Calculated properties

| Formula | Symmetry | Case | Method | Remark | Result |
|---|---|---|---|---|---|
| Fe3Al | Fm-3m | at 5 GPa | WC | doubtful: the average over energy may be far from the value at the Fermi level itself, and can even change the other way | density of states within about 0.2 eV of the Fermi level 0.930 states/eV per atom; spin polarisation near the Fermi level -19.08 % |
| cubic Hg2O (mercurous oxide) | Pn-3m | - | DFT (r2SCAN) | doubtful | density of states within about 0.2 eV of the Fermi level 0.277 states/eV per atom |
| ZrTiVN3 | P3m1 | -2% biaxial strain in the (11-20) plane | DFT (r2SCAN) | - | density of states within about 0.2 eV of the Fermi level 0.479 states/eV per atom |
| cubic Si4GeC3 | P-43m | +1% uniaxial strain along [111] | DFT (PBEsol) | doubtful | density of states within about 0.2 eV of the Fermi level 0.114 states/eV per atom |
| orthorhombic SnAl2 | Immm | +0.8% biaxial strain in the (010) plane | PBE+SOC | - | density of states within about 0.2 eV of the Fermi level 0.453 states/eV per atom; mean Fermi velocity 13.84 10⁵ m/s |
| Zr2AlC MAX phase | - | - | LAK | - | density of states within about 0.2 eV of the Fermi level 0.304 states/eV per atom |
| rhombohedral GeGa2Te4 | R-3m | +3% uniaxial strain along [0001] | optB86b-vdW | - | density of states within about 0.2 eV of the Fermi level 0.376 states/eV per atom |
| Pt4GeSi3 | Pm | +1.6% uniaxial strain along [010] | rSCAN | - | density of states within about 0.2 eV of the Fermi level 0.227 states/eV per atom |
| trigonal HfTe2 (hafnium ditelluride) | P-3m1 | at 8 GPa | DFT (LDA) | - | density of states within about 0.2 eV of the Fermi level 0.334 states/eV per atom; mean Fermi velocity 6.690 10⁵ m/s |
| cubic AuSn3 | Pm-3m | - | DFT (PBE) | doubtful | density of states within about 0.2 eV of the Fermi level 0.330 states/eV per atom; mean Fermi velocity 10.23 10⁵ m/s |
| CoAgAl2 | P4/mmm | -2.4% biaxial strain in the (001) plane | DFT (LDA) | - | density of states within about 0.2 eV of the Fermi level 0.540 states/eV per atom; largest spin moment on one atom 0.000 μB; energy relative to the unstrained cell 6.294 meV/atom; mean in-plane stress, positive in tension -3.563 GPa |
| tetragonal LuNi2Si2 | I4/mmm | - | DFT (PBE) | - | density of states within about 0.2 eV of the Fermi level 0.591 states/eV per atom |
| rock-salt YSe | Fm-3m | +2.4% biaxial strain in the (001) plane, other dimensions held | WC | - | density of states within about 0.2 eV of the Fermi level 0.546 states/eV per atom; mean Fermi velocity 7.675 10⁵ m/s |
| tetragonal Ti4O5 | I4/m | - | DFT (PBE) | - | density of states within about 0.2 eV of the Fermi level 0.449 states/eV per atom |
| monoclinic Sc2TaVAl2As2 | Pm | - | DFT (PBE) | - | density of states within about 0.2 eV of the Fermi level 0.364 states/eV per atom |
| rock-salt titanium monocarbide | Fm-3m | - | DFT (r2SCAN) | - | density of states within about 0.2 eV of the Fermi level 0.130 states/eV per atom |